Simulation summary

HfZr$_2$SeS$_5$, two-dimensional crystal by PET-MAD-S 1.6 (machine-learned potential) (remark: doubtful: the cell and its end members may not have kept one structure) -> mixing energy relative to isostructural Hf$_3$SeS$_5$ and Zr$_3$SeS$_5$ sheets -0.324 meV per atom